Computed values

negatively charged NV center in cubic SiC with a side Sn atom, a back Ge atom and strain components of +2%, +2% and 0% / r2SCAN hyperfine tensor / carbon-13 dipolar hyperfine constant b at the C1 site: 21.1 MHz